First-principles data

1. tetragonal PdNiGe (space group P4/nmm, no. 129), Ga substitutional on Ni (GaNi), site fraction 1/8: DFT-r2SCAN density of states within about 0.4 eV of the Fermi level 0.407 states/eV per atom
2. YScAs2O8 (space group I-4m2), neutral Y-on-Sc antisite, 48-atom cell, from the pure elements: DFT-HSE06 defect formation energy -0.98 eV
3. SnGe4C (space group I-4m2), (100) surface, 5.7 Å film, hydrogen-capped: DFT (LDA) computed band gap 0.00 eV
4. As4TeS5 (space group Cm): r2SCAN+D3(BJ) density 4.298 g/cm³, mean distance to the nearest neighbour 2.388 Å, lattice constant a 13.53 Å, lattice constant b 3.644 Å, lattice constant c 9.235 Å, β of the conventional cell 94.24 °
5. YRh2NiB (space group P2/m): HSE12 density of states within about 0.4 eV of the Fermi level 0.066 states/eV per atom
6. tetragonal IrIn₃ (space group P4₂/mnm, no. 136), Ag substitutional on In (AgIn) (8-fold site), site fraction 1/24: DFT-PBEsol density of states within about 0.4 eV of the Fermi level 0.332 states/eV per atom
7. tetragonal Ni₃Sb (space group I4/mmm, no. 139), (100) face, slab thickness = 5.5 Å: HISS computed band gap 0.00 eV
8. orthorhombic BaS₃ (space group Aea2, no. 41): DFT-HSE06 lattice constant a 7.094 Å, lattice constant b 8.555 Å, lattice constant c 7.620 Å, density 3.353 g/cm³, mean distance to the nearest neighbour 2.336 Å, shortest distance between two atoms 2.068 Å [experimental value: BaS3 (P-421m): density = 3.94 g/cm³]
9. ScSb₃Se₄Te₂, Cd substitutional on Sb (CdSb) (site 3 of 3) in a sheet, site fraction 1/6: DFT-HSE06 (remark: doubtful: differences from other cells or methods may come from unequal k-meshes, smearings or other settings) computed widest gap near the Fermi level 1.368 eV
10. monoclinic RbKSe₅ (space group Cm, no. 8), (010) face, slab thickness = 12.6 Å: DFT-r2SCAN ionization potential 4.51 eV
11. triclinic BaCuP₂O₇ (space group P-1, no. 2), neutral O monovacancy (VO) (site 4 of 7), pure-element reservoirs, 44-atom supercell: DFT-HSE06 defect formation energy 4.22 eV
12. ordered Hf₀.₅Ti₀.₅TaSe₄, I substitutional on Se (ISe) (site 1 of 8) in a sheet, site fraction 1/32: HISS density of states within about 0.4 eV of the Fermi level 0.177 states/eV per atom
13. Pt2Au2Cu3 (space group P-1): DFT-r2SCAN lattice constant a 2.793 Å, lattice constant b 6.032 Å, lattice constant c 6.716 Å, density 16.01 g/cm³, mean distance to the nearest neighbour 2.616 Å, shortest distance between two atoms 2.593 Å
14. tetragonal ordered Cs₀.₅Rb₀.₅HBr₂ (space group I422, no. 97): DFT-r2SCAN elastic constant C44 4.72 GPa, Poisson's ratio (Hill average) 0.303, longitudinal speed of sound in a polycrystal 2.349 km/s, transverse speed of sound in a polycrystal 1.249 km/s, elastic Debye temperature 129.5 K
15. tetragonal PdZn₈ (space group I4/mmm, no. 139), (100) face, slab thickness = 8.1 Å: BEEF-vdW work function 4.15 eV
16. monoclinic Bi₂InS₄I (space group C2/m, no. 12), (010) face, slab thickness = 7.9 Å: DFT (LDA) computed smallest direct gap 2.055 eV
17. ReFeP, (010) film, about 8 Å thick, with Co for the outermost Fe: DFT-PBEsol mean distance to the nearest neighbour 2.232 Å, height between the outermost atoms 5.760 Å, distance from a replaced site to the nearest atom of the rest of the film 2.189 Å
18. orthorhombic MoSi₂ (space group Pnma, no. 62), (001) face, slab thickness = 4.2 Å: DFT-HSE06 work function 3.82 eV [experimental value: MoSi2 (I4/mmm): work function = 4.73 eV]
19. GaN (space group P42/mnm), neutral Ga vacancy, 32-atom cell, Ga-rich: DFT-PBEsol defect formation energy 7.45 eV
20. HfTaS2Te2 (space group P3m1), neutral Hf vacancy, 24-atom cell, from the pure elements: r2SCAN+D3(BJ)-ATM defect formation energy 4.57 eV
21. triclinic Co₂PtCu₄ (space group P1, no. 1): DFT-PBEsol density of states within about 0.4 eV of the Fermi level 0.837 states/eV per atom, spin polarisation near the Fermi level -60.15 %, largest spin moment on one atom 1.597 μB, energy of mixing from Pt3Cu4 and Co3Cu4 in the R3 structure -13.99 meV/atom
22. monoclinic Ti₂Se (space group C2/m, no. 12), (001) face, slab thickness = 9.1 Å: HISS computed band gap 0.00 eV
23. orthorhombic Ag₂GeS₂Se (space group Cmc2₁, no. 36), (110) face, slab thickness = 12.0 Å: HSE12s computed band gap 2.20 eV
24. orthorhombic Ca₂Al₂O₅ (space group Ima2, no. 46), Sc substitutional on Ca (ScCa), site fraction 1/8: mBEEF net spin moment of the cell 1 μB, largest spin moment on one atom 0.548 μB
25. hR24-WB₃: DFT-r2SCAN density of states within about 0.4 eV of the Fermi level 0.101 states/eV per atom
26. trigonal WTi₂O₆ (space group P-31m, no. 162): HSEsol net moment 0.22 μB per atom
27. α-V₂O₅ (space group Pmmn, no. 59), (100) face, slab thickness = 3.5 Å: HISS electron affinity 4.74 eV [experimental value: V2O5 (Pmmn): electron affinity = 6.46 eV]
28. monoclinic Ga₆PNAs₃Sb (space group Pm, no. 6): r2SCAN+SOC (remark: doubtful: it includes the strain energy of another functional's geometry) energy of formation -0.31 eV per atom
29. trigonal Mg₄Rh₂Ag₃ (space group P-3m1, no. 164), (0001) face, slab thickness = 8.4 Å: r2SCAN+rVV10 work function 4.19 eV
30. orthorhombic TaNb₃W₃ (space group Cmcm, no. 63): DFT-r2SCAN volume 17.0 Å³ per atom
31. monoclinic AuSbTe (space group C2/c, no. 15), (110) face, slab thickness = 12.6 Å: HSE12 computed band gap 0.84 eV
32. hexagonal ordered SrZnGe₀.₅Sn₀.₅ (space group P-6m2, no. 187), (11-20) face, slab thickness = 8.9 Å: DFT-r2SCAN computed band gap 0.45 eV